Simulation summary

Formula  System  Method  Result
[Ni(C3H3O4)(H2O)4]⁺ dissolved in water  octahedral, triplet, ligand bound by 2 carboxyl O, protonated at carboxyl O; ligand, in any protonation state: malonate  B3LYP-D4/C-PCM with no outer waters  length of the shortest bond between Ni and a carboxyl O of the ligand 2.011 Å; greatest interatomic distance between nickel and a carboxyl oxygen bonded to it 2.071 Å; distance from Ni to the nearest coordinated water oxygen 2.092 Å; greatest nickel–oxygen bond length to an aqua ligand 2.101 Å
[Ni(C2O4)(OH)(H2O)3]⁻ anion in water  octahedral, triplet, ligand bound by 2 carboxyl O; ligand, in any protonation state: oxalate  B3LYP-D4/C-PCM with no outer waters  length of the shortest bond between Ni and a carboxyl O of the ligand 2.061 Å; greatest interatomic distance between nickel and a carboxyl oxygen bonded to it 2.066 Å; length of the Ni–O(H) bond 1.985 Å; distance from Ni to the nearest coordinated water oxygen 2.147 Å; greatest nickel–oxygen bond length to an aqua ligand 2.160 Å